Compound	Symmetry	Theory	Shear modulus [GPa]	Young's modulus [GPa]
K15O8	F-43m	r2SCAN	11	30
BeBiSiBO6	Pca2_1, #29	r2SCAN+rVV10	67	157